First-principles data

With transition-state theory on optB88-vdW//r2SCAN+rVV10, we obtain for (cyclopentadienyl)tris(dimethylamido)hafnium adsorbed on a full inhibitor layer of 1-hexyne (bound by BuCCH + OH* → C6H9* + H2O; 5.0 per nm²) on amorphous HfO2 with 6.7 OH/nm² (supercell area of 1.19 nm²) (remark: not checked against measurements; one patch of a glass that a learned potential made; with estimated vibrations) a Arrhenius activation energy of molecular desorption (250 °C) of 1.03 eV, a log10 of the rate constant of molecular desorption in s⁻¹ (150 °C) of 6.8, a log10 of the rate constant of molecular desorption in s⁻¹ (250 °C) of 9.2 and a log10 of the rate constant of molecular desorption in s⁻¹ (350 °C) of 10.8.
Calculations on trihydrido(trimethylamine)aluminium adsorbed on a full inhibitor layer of (dimethylamino)trimethylsilane (bound by SiMe3(NMe2) + H* → SiC3H9* + C2H7N; 2.8 per nm²), less one molecule per cell, on amorphous SiO2 with 4.1 OH/nm² (supercell area of 1.45 nm²) with transition-state theory on rev-vdW-DF2//r2SCAN+rVV10 (remark: not checked against measurements; one patch of a glass that a learned potential made; the slab has a lower form; with estimated vibrations) yield a Arrhenius activation energy of molecular desorption (250 °C) of 0.48 eV, a log10 of the rate constant of molecular desorption in s⁻¹ (150 °C) of 10.6, a log10 of the rate constant of molecular desorption in s⁻¹ (250 °C) of 11.7 and a log10 of the rate constant of molecular desorption in s⁻¹ (350 °C) of 12.5.